Computed values

1. LiSc (space group P4/nmm), 2 + 2 superlattice: DFT-PBEsol average DOS within approximately ±0.4 eV of the Fermi level 1.329 states/eV per atom
2. Ti6AlInC2 (space group P4/mmm), 1 + 1 superlattice: DFT-r2SCAN average DOS within approximately ±0.4 eV of the Fermi level 0.641 states/eV per atom